cubic ordered Cs0.5Li0.5TaO3 (Fm-3m) / HSE06@PBE / calculated smallest direct gap: 3.902 eV
tetragonal Al2YInN4 (P-42m), +1.5% biaxial strain parallel to (110) / HSE06@PBE / calculated smallest direct gap: 2.754 eV
tetragonal ordered Sr0.5Ca0.5SnO3 (P4/mmm) / PBE / calculated smallest direct gap: 2.085 eV
tetragonal LaH2F (P4/mmm) / HSE06@PBE / calculated smallest direct gap: 3.318 eV